At the r2SCAN level, ordered Ba0.5Ca0.5O (P4/mmm) shows a volume of 18.1 A^3/atom.
At the PBEsol level, ordered Sn0.25Si0.25Ge0.5 (Pm) (uniaxial [010] strain of -1%) shows a volume of 24.7 A^3/atom.
At the PET-OMat-S (machine-learned potential) level, Mg2GeO4 (Fd-3m) (+2% biaxial strain in the (001) plane, other dimensions held) shows a ΔE vs. the undeformed cell of 8.750 meV atom⁻¹ and an average of the two in-plane principal stresses (tension taken as positive) of 6.429 GPa.
According to PET-MAD-S 1.6 (machine-learned potential), Rb4MgP2 (R-3m) (remark: without LO-TO splitting) has a highest optical phonon frequency at Γ of 457 cm⁻¹.